First-principles data

[r²SCAN+U+V (U and V by linear response)] Cs2NiVI6 (Fm-3m), element: Ni: fundamental gap from Hubbard-corrected r2SCAN (r2SCAN+U+V) = 1.42 eV